Calculated properties

We ran r²SCAN+rVV10 on Sn6 cluster adsorbed on monolayer WSe2 (most stable three-dimensional or standing geometry) and found that its minimum Sn–Sn distance within the cluster is 2.87 Å, its shortest distance to a surface Se atom is 3.57 Å, its net Bader charge of the cluster is 0.11 e, its total Hirshfeld spin moment of the cluster is 0.0 Bohr magnetons and its adhesion energy from a single-point free-cluster reference at the supported geometry (positive if bound) is 0.67 eV.